Simulation summary

GGA-PBE gives rock-salt SiC (Fm-3m) a calculated band gap of 0.00 eV. In the lab, SiC (6H, P63mc) shows a band gap of 2.9 eV (300 K, indirect).
r²SCANh predicts that GaAlS3 (Cc) has a volume of 21.9 Å³/atom.
GGA-PBE predicts that Li5MnO4 (C2/m) has a density of 2.57 g/cm³, an energy above competing phases of 12 meV/atom and a cohesive energy of 4.30 eV/atom.
r²SCAN predicts that RbF2 (I4/mmm) has a formation energy of -2.00 eV/atom.
GGA-PBE predicts that Sc2Cu (I4/mmm) has a magnetic moment of 0.13 μB/atom.
r²SCAN gives AlCrO3 (R-3) a volume of 9.1 Å³/atom.
diffusion Monte Carlo on cohesion (with LDA's fixed nodes) predicts that Ca4SbPO (I4mm) has a cohesive energy by diffusion Monte Carlo of 4.11 eV per atom.
r²SCAN gives CsPt2In (I-42d) a magnetic moment of 0.00 μB/atom.
GGA-PBEsol gives rhombohedral NaAsF6 (R-3) (compare: elements) a volume in PBEsol of 14.79 Å³ per atom and a formation energy in PBEsol of -2.406 eV per atom.
r²SCAN+rVV10 predicts that BaFeSi2O6 (I4/mmm) has a magnetic moment of 0.00 μB/atom.
r²SCAN gives Cd2B2O5 (P-1) a density of 5.14 g/cm³, an energy above competing phases of -5 meV/atom and a cohesive energy of 5.25 eV/atom.
r²SCAN+rVV10 gives SrIF (P4/nmm) a formation energy of -3.17 eV/atom.
r²SCAN gives Mn2GeRuO6 (R3) a density of 5.99 g/cm³, an energy above competing phases of 79 meV/atom and a cohesive energy of 5.05 eV/atom.
r²SCAN+U gives Rb3NiO2(O2)2 (C2) a volume of 23.2 Å³/atom.
GGA-PBE predicts that Hf2GeN2S2 (R-3m) has a volume of 15.9 Å³/atom.
r²SCAN+U+rVV10 predicts that Mo3O3Cl11 (P1) has a volume of 24.3 Å³/atom.